Simulation summary

We ran r²SCAN+U+rVV10 on Mn<sub>2</sub>PdO<sub>6</sub> in C2/m and found that its average spin moment m<sub>s</sub> per Mn site including the moments it induces is 3 μB. We ran r2SCAN on La<sub>3</sub>Co<sub>2</sub>Sn<sub>4</sub> in C2/m and found that its average spin moment m<sub>s</sub> per Co site including the moments it induces is 1.61 μB. We ran r²SCAN+U on CuPdP<sub>2</sub>O<sub>7</sub> in C2/c (remark: Some of its fitted couplings may be false, so none of these values can be relied on) and found that its average spin moment m<sub>s</sub> per Cu site including the moments it induces is 1 μB. When KSrMnO<sub>4</sub> in P2<sub>1</sub>2<sub>1</sub>2<sub>1</sub> is calculated with r²SCAN+U, the average spin moment m<sub>s</sub> per Mn site including the moments it induces is 2 μB. When LaCuZnFeO6 in Pc is calculated with r²SCAN+U, the average spin moment m<sub>s</sub> per Fe site including the moments it induces is 4 μB. We ran r2SCAN on Cr<sub>4</sub>V<sub>2</sub>O<sub>9</sub> in P-3c1 and found that its average spin moment m<sub>s</sub> per V site including the moments it induces is 1.82 μB. When Ba3AgSi2O8 in C2/m is calculated with r2SCAN, the average spin moment m<sub>s</sub> per Ag site including the moments it induces is 1 μB. We ran r2SCAN on MgMnB<sub>4</sub> in Cmmm and found that its average spin moment m<sub>s</sub> per Mn site including the moments it induces is 1.64 μB. When Ba3Mn2NbO9 in C2/m is calculated with r²SCAN+U, the average spin moment m<sub>s</sub> per Mn site including the moments it induces is 3.5 μB. When Na3Li2Co3N3 in P-62m is calculated with r2SCAN, the average spin moment m<sub>s</sub> per Co site including the moments it induces is 1.71 μB. When PdTiF<sub>6</sub> in R-3 is calculated with r2SCAN, the average spin moment m<sub>s</sub> per Pd site including the moments it induces is 2 μB. We ran r²SCAN+U on BiCo(PO<sub>4</sub>)<sub>2</sub> in P-3m1 and found that its average spin moment m<sub>s</sub> per Co site including the moments it induces is 4 μB.